Calculated properties

r2SCAN meta-GGA predicts that CsPtNpO6 (Imma, orthorhombic) has an average net Bader charge per Cs atom of 0.91 e, an average net Bader charge per Pt atom of 1.87 e, an average net Bader charge per Np atom of 2.87 e and an average net Bader charge per O atom of -0.94 e.

r2SCAN meta-GGA predicts that Ti6CN3 (P21/m) has an average net Bader charge per Ti atom of 1.28 e, an average net Bader charge per C atom of -2.06 e and an average net Bader charge per N atom of -1.88 e.

r2SCAN+rVV10 predicts that ferrous telluride (FeTe) (Cmme, orthorhombic) has an average net Bader charge per Fe atom of 0.54 e and an average net Bader charge per Te atom of -0.54 e.

r2SCAN meta-GGA predicts that SrMgAl (Imma, orthorhombic) has an average net Bader charge per Sr atom of 1.20 e and an average net Bader charge per Al atom of -1.86 e.

r2SCAN+rVV10 gives C26H8F2N4S4 (P-1, triclinic) an average net Bader charge per C atom of 0.16 e, an average net Bader charge per H atom of 0.13 e, an average net Bader charge per N atom of -1.24 e, an average net Bader charge per S atom of 0.31 e and an average net Bader charge per F atom of -0.68 e.

r2SCAN+rVV10 gives La3TiSb5 (P63/mcm, hexagonal) an average net Bader charge per La atom of 1.48 e, an average net Bader charge per Ti atom of 1.26 e and an average net Bader charge per Sb atom of -1.14 e.

r2SCAN+U predicts that Ba3PuTi2O9 (P-3m1) has an average net Bader charge per Ba atom of 1.58 e, an average net Bader charge per Pu atom of 2.38 e, an average net Bader charge per Ti atom of 2.37 e and an average net Bader charge per O atom of -1.32 e.

r2SCAN meta-GGA gives CaYGa (P63/mmc) an average net Bader charge per Ca atom of 1.20 e, an average net Bader charge per Y atom of 1.34 e and an average net Bader charge per Ga atom of -2.53 e.